DFT-r2SCAN gives MnHf4 (I4/m, no. 87) a density of states within about 0.2 eV of the Fermi level of 0.846 states/eV per atom. rev-vdW-DF2 gives NiW2Si (P4/mmm, no. 123) a density of states within about 0.2 eV of the Fermi level of 0.628 states/eV per atom and a mean Fermi velocity of 4.485 10⁵ m/s. WC gives Pt2Te (P63/mmc, no. 194) a density of states within about 0.2 eV of the Fermi level of 0.484 states/eV per atom. rSCAN predicts that BiMgIn (F-43m, no. 216) (under 3 GPa) has a density of states within about 0.2 eV of the Fermi level of 0.269 states/eV per atom and a mean Fermi velocity of 7.341 10⁵ m/s.